## TiTaSi2 in P2/m
DFT-r2SCAN results
avg. NN distance at the Si site (12 neighbors): 2.788 angstrom